First-principles data

Formula  Symmetry  System  Method  Remark  Result
orthorhombic pentaniobium trisilicide  Fmmm  -  OFR2  -  DOS within ~0.4 eV of E_F 0.420 states/eV per atom
cubic V₇Rh  Im-3m  Pt_Rh center, 1 of 4 replaced  PET-OMat-S (machine-learned potential)  -  energy of substitution -0.4 eV
InGa5Te4S2  Cm  -  BEEF-vdW  -  calculated minimum direct energy gap 1.018 eV
cubic ZrSc₃N₄  Pm-3m  C_N center (next to 6 Sc), 1 of 16 replaced  rVV10  doubtful: it includes the strain energy of another functional's geometry  energy of substitution 2.9 eV
MgPd2Ga  P63/mmc  Al substituting for Ga, 1 in 8  DFT (PBEsol)  -  energy of substitution -0.3 eV
rock salt strontium sulphide(110) surface  Fm-3m  film thickness 6.3 Å  r2SCAN meta-GGA  -  surface energy γ 1.0 J m-2
Mg2FeGa3  Cmcm  (010) surface, 8.5 Å film  r2SCAN meta-GGA  -  work function 3.8 eV
tetragonal TiMoCu  P4/nmm  Hf_Ti center, 1 of 8 replaced  DFT (PBEsol)  -  energy of substitution 0.2 eV
Au4AgZn2Al  R-3m  neutral Au vacancy (8-fold site), 32-atom cell, from the pure elements  DFT (PBEsol)  -  formation enthalpy 0.7 eV
NaCl-type neptunium monotelluride(110) surface  -  film thickness 10.8 Å  r2SCAN meta-GGA  -  work function 3.0 eV
monoclinic BeZn₂CdSeTe₃  Cm  -  HSE06 hybrid DFT  -  enthalpy of formation -0.6 eV atom⁻¹
TiTa4Mo5  P4/mmm  V substituting for Ti, 1 in 4  r2SCAN meta-GGA  -  DOS within ~0.4 eV of E_F 0.891 states/eV per atom
orthorhombic Zr₃SnN  Cmcm  P_N center, 1 of 6 replaced  MACE-MPA-0 (machine-learned potential)  -  energy of substitution 1.2 eV
tetragonal ScTi₂Ru₃(101) surface  P4/mmm  film thickness 11.7 Å  r2SCAN meta-GGA  -  mean NN distance 2.572 Å; film thickness measured between the outermost atomic centers 10.36 Å; shortest interatomic distance 2.424 Å
monoclinic Ga₃Al₄As₇  Cm  neutral Vac_As center (site 6 of 7), 28-atom simulation cell  r2SCAN meta-GGA  -  mean radial shift ⟨Δr⟩ of the defect's first neighbours (negative if inward) -0.240 Å; maximum host-atom displacement 0.586 Å
orthorhombic La₅Ge₂Te  Fmmm  neutral Ge_Te center, 32-atom supercell, referenced to the pure elements  r2SCAN+SOC  doubtful: it includes the strain energy of another functional's geometry  formation enthalpy 1.4 eV